| Crystal | Symmetry | System | measured | Method | Remark | Result |
|---|---|---|---|---|---|---|
| In2B2As3Sb | No. 8 | (010)-oriented surface, 5.6 Å thick film | - | MACE-MPA-0 (machine-learned potential) | - | surface energy 0.27 J/m2 |
| La4YSe5 | No. 87 | (001)-oriented surface, 6.0 Å thick film | - | GGA-PBEsol | - | surface energy 0.53 J/m2 |
| MnRhNiGa | No. 216 | (110)-oriented surface, 4.2 Å thick film | - | PBEsol+SOC | - | magnetic moment 1.14 μB/atom |
| rock-salt GaN | Fm-3m | Eu substituting for Ga, 1 in 27 | undoped GaN (hexagonal, P63mc): band gap = 3.45 eV | DD-RSH-CAM | doubtful | calculated widest gap near the Fermi level 2.512 eV; calculated gap between filled and empty levels 2.512 eV |
| RuCoNi | No. 25 | (010)-oriented surface, 8.9 Å thick film | - | r²SCAN | - | density of states within about 0.2 eV of the Fermi level 1.172 states/eV per atom; spin polarisation near the Fermi level -28.51 %; largest spin moment on one atom 2.010 μB |
| Mg3IrCu | No. 63 | - | - | GGA-PBEsol | - | volume 16.1 Å³/atom |
| Cd2Hg4STe5 | No. 156 | neutral S-on-Te antisite defect (site 5 of 5), supercell size: 36 atoms, reference: pure elements | - | GGA-PBEsol | - | formation energy 0.06 eV |
| CoGe2 | No. 12 | (100)-oriented surface, 7.2 Å thick film | - | SOGGA | - | density of states within about 0.2 eV of the Fermi level 0.565 states/eV per atom |